{"formula": "Ta3WO8", "sg": "Immm", "case": "at 20 GPa", "xc": "DFT (r2SCAN)", "density of states within about 0.4 eV of the Fermi level [states/eV per atom]": 0.374}